We ran WC on the point defect Cd_Zn in ScCo₂ZnGe₂ in P-3m1 (1 in 6) (remark: doubtful: it includes the strain energy of another functional's geometry) and found that its substitution energy is 1.2 eV.
When the point defect Si_C in Nb₂CSSe in P3m1 (1 in 7) is calculated with r2SCAN+D3(BJ), the cell parameter a is 3.341 Å, the cell parameter along the c axis is 8.805 Å, the doped-site bond distance d_avg, averaged over the 6 nearest neighbours is 2.465 Å and the atomic volume change ΔΩ/Ω0 is 3.049 %.
When the point defect Pb_Li in Li₄Ca₂MgSi₂N₆ in C2/m (1 in 12) is calculated with DFT-r2SCAN (remark: doubtful), the calculated largest energy gap near the Fermi level is 0.936 eV.
When HfZrSn in P-62m is calculated with DFT-PBEsol, the elastic modulus C33 is 148.9 GPa, the elastic modulus C44 is 70.63 GPa, the polycrystalline Poisson's ratio ν (Hill average) is 0.298, the longitudinal sound velocity vl (polycrystalline) is 4.474 km s⁻¹, the polycrystalline transverse sound velocity is 2.401 km s⁻¹ and the Debye temperature from elastic wave velocities is 285.0 K.
We ran DFT-HSE06 on Pt₄NiAg in P4/mmm and found that its DOS within ~0.2 eV of EF is 0.435 states/eV per atom, its spin polarization P close to the Fermi level is -23.14 % and its maximum local spin moment is 1.313 μ_B.
When Ni3AgAl4 in Im-3m is calculated with DFT (LDA), the volume per atom is 12 Å³ per atom.
We ran DFT-HSE06 on MgGa2SnAs4 in I-42m and found that its calculated band gap is 1.2 eV.
When LaZrGe in I4/mmm is calculated with DFT-r2SCAN, the cell parameter a is 4.289 Å and the cell parameter along the c axis is 16.62 Å.
When a TlCuBiCl₆(1 0 0) slab in C2 (3.5 Å film) is calculated with DFT-r2SCAN, the EA is 5.7 eV.
When CsIF in I4/mmm is calculated with DFT-PBEsol, the bulk modulus is 18 GPa.
We ran MS0 on Ag2Ga2SeTe3 in C2 and found that its volume per atom is 29 Å³ per atom.
We ran DFT-PBEsol on PdPt₃Si₈ in C2/m and found that its ΔEf is -0.5 eV/atom.